{"formula": "scandium chromium oxide ScCrO4", "sg": "I41/amd, tetragonal", "case": "magnetic moments reversed on every other (001) plane", "xc": "LDA", "remark": "doubtful: it includes the strain energy of another functional's geometry", "energy relative to the FM-initialized state [meV per Cr atom]": 26.66}
{"formula": "FrCrF6", "sg": "R-3m", "case": "no spin", "xc": "r2SCAN", "energy relative to the FM-initialized state [meV per Cr atom]": 411.1}
{"formula": "layered lithium chromite", "sg": "R-3m, rhombohedral", "case": "magnetic moments reversed on every other (11-20) plane", "xc": "r2SCAN", "remark": "doubtful: it includes the strain energy of another functional's geometry", "energy relative to the FM-initialized state [meV per Cr atom]": -43.63}
{"formula": "strontium chromium tantalum oxide Sr2CrTaO6", "sg": "P4/mbm, tetragonal", "case": "magnetic moments reversed on every other (100) plane", "xc": "HSE06", "remark": "doubtful: it includes the strain energy of another functional's geometry", "energy relative to the FM-initialized state [meV per Cr atom]": -94.62}
{"formula": "Cr-Al compound CrAl4", "sg": "I4/m, tetragonal", "case": "magnetic moments reversed on every other (110) plane", "xc": "RPA@PBEsol", "remark": "doubtful: it includes the strain energy of another functional's geometry", "energy relative to the FM-initialized state [meV per Cr atom]": 6.33}
{"formula": "Cr2Ga2SeS5", "sg": "Cm", "case": "no spin", "xc": "r2SCAN+rVV10", "energy relative to the FM-initialized state [meV per Cr atom]": 1988}
{"formula": "BaSrCrNbO6", "sg": "F-43m", "case": "no spin", "xc": "LDA", "remark": "doubtful: it includes the strain energy of another functional's geometry", "energy relative to the FM-initialized state [meV per Cr atom]": 669.6}
{"formula": "cesium lithium chromium hydride Cs2LiCrH6", "sg": "P-3m1, trigonal", "case": "magnetic moments reversed on every other (0001) plane", "xc": "LDA+SOC", "remark": "doubtful: it includes the strain energy of another functional's geometry", "energy relative to the FM-initialized state [meV per Cr atom]": 1.07}
{"formula": "BaAgCrTe3", "sg": "P21/m", "case": "no spin", "xc": "MS1", "remark": "doubtful: it includes the strain energy of another functional's geometry", "energy relative to the FM-initialized state [meV per Cr atom]": 2197}
{"formula": "InCrFBrCl", "sg": "Pmm2, orthorhombic", "case": "spin polarisation off", "xc": "SOGGA", "remark": "doubtful: it includes the strain energy of another functional's geometry", "energy relative to the FM-initialized state [meV per Cr atom]": 2007}
{"formula": "Cr-Pd-Au compound CrPd4Au3", "sg": "I4/mmm, tetragonal", "case": "spin polarisation off", "xc": "WC", "remark": "doubtful: it includes the strain energy of another functional's geometry", "energy relative to the FM-initialized state [meV per Cr atom]": 834.9}
{"formula": "LaCrCl2F4", "sg": "I4/mmm, tetragonal", "case": "magnetic moments reversed on every other (001) plane", "xc": "PBEsol+U", "remark": "doubtful: it includes the strain energy of another functional's geometry", "energy relative to the FM-initialized state [meV per Cr atom]": 4.75}
{"formula": "niobium tungsten chromium nitride NbW4CrN6", "sg": "P-6m2, hexagonal", "case": "magnetic moments reversed on every other (0001) plane", "xc": "r2SCAN", "remark": "doubtful: the cells may be in different spin or electronic states, so their differences needn't come from the stated change", "energy relative to the FM-initialized state [meV per Cr atom]": -4.71}
{"formula": "chromium zinc selenide CrZn3Se4", "sg": "P-43m, cubic", "case": "spin polarisation off", "xc": "r2SCAN-L", "remark": "doubtful: it includes the strain energy of another functional's geometry", "energy relative to the FM-initialized state [meV per Cr atom]": 1898}
{"formula": "chromium zirconium niobium nitride CrZr2NbN4", "sg": "I-4m2, tetragonal", "case": "spin polarisation off", "xc": "r2SCAN", "remark": "doubtful: it includes the strain energy of another functional's geometry", "energy relative to the FM-initialized state [meV per Cr atom]": 1238}
{"formula": "beta-CrPO4", "sg": "Cmcm", "case": "spins alternating (001) planes", "xc": "WC", "remark": "doubtful: it includes the strain energy of another functional's geometry", "energy relative to the FM-initialized state [meV per Cr atom]": -28.40}
{"formula": "ordered CrAl0.5In0.5Se3", "sg": "Cm, monoclinic", "case": "magnetic moments reversed on every other (001) plane", "xc": "TM", "remark": "doubtful: it includes the strain energy of another functional's geometry", "energy relative to the FM-initialized state [meV per Cr atom]": -2.51}
{"formula": "chromium palladium oxide CrPd2O6", "sg": "C2/m, monoclinic", "case": "spin polarisation off", "xc": "rev-vdW-DF2", "energy relative to the FM-initialized state [meV per Cr atom]": 507.4}
{"formula": "calcium chromium oxide Ca2CrO4", "sg": "I4/mmm, tetragonal", "case": "spin polarisation off", "xc": "r2SCAN", "remark": "doubtful: it includes the strain energy of another functional's geometry", "energy relative to the FM-initialized state [meV per Cr atom]": 780.8}
{"formula": "Cr3Te2Se2", "sg": "C2/m, monoclinic", "case": "spin polarisation off", "xc": "HSE06", "remark": "doubtful: it includes the strain energy of another functional's geometry", "energy relative to the FM-initialized state [meV per Cr atom]": 2188}
{"formula": "CrGaBr2F", "sg": "P4/mmm, tetragonal", "case": "magnetic moments reversed on every other (001) plane", "xc": "HSE06", "remark": "doubtful: it includes the strain energy of another functional's geometry", "energy relative to the FM-initialized state [meV per Cr atom]": -20.21}
{"formula": "W2CrTe4Se2", "sg": "P3m1", "case": "no spin", "xc": "r2SCAN", "remark": "doubtful: it includes the strain energy of another functional's geometry", "energy relative to the FM-initialized state [meV per Cr atom]": 686.8}